Compound  System  Method  Remark  Result
an O vacancy with added 2 H near the interface of amorphous SiO2 on amorphous InGaZnO4 (model 2)  1.2 Å into the amorphous InGaZnO4 from interface 1  TASK  one site in one model; one charge is only metastable; the passivant doesn't stay bonded at the defect; the defect moves or rebonds away from this site; includes a wider rearrangement of the stack; an unsure charge correction; the same calculation in HSE06 missed its lab check  trap energy ET − EV for the +4/+3 transition, with respect to the a-InGaZnO4 valence band 4.63 eV
substitutional Al on an Ga site near the amorphous Al2O3/amorphous InGaZnO4 interface  z = 2.2 Å into amorphous InGaZnO4, with z = 0 at interface 1  TASK  one site in one model; a metastable level in HSE06; includes a wider rearrangement of the stack; the same calculation in HSE06 missed its lab check  trap energy ET − EV for the +2/+1 transition, with respect to the a-InGaZnO4 valence band 0.99 eV